Computed values

ordered MgSn0.5Si0.5As2 (No. 82); MS2 (remark: doubtful: it includes the strain energy of another functional's geometry); formation energy: -0.36 eV per atom
SnSb2Te4 (R-3m), W substituting for Sb, 1 in 8; r2SCAN+rVV10; substitution energy: 1.63 eV
Sc2PbHfO6 (No. 146), cadmium-for-scandium substitution (Cd_Sc) (site 2 of 2), 1 in 8; DD-RSH-CAM; calculated widest gap near the Fermi level: 2.705 eV; calculated gap between filled and empty levels: 1.840 eV; net spin moment of the cell: 1 μB; largest spin moment on one atom: 0.206 μB
YCo4Sn2Ge4 (No. 121); HSE12s; calculated band gap: 0.00 eV